DFT results

We ran HSE on rhombohedral Li2TaNbO6 in R3, #146 (remark: doubtful: it includes the strain energy of another functional's geometry) and found that its ΔE_mix vs. R-3 LiNbO3 and R-3 LiTaO3 is 1.130 meV atom⁻¹.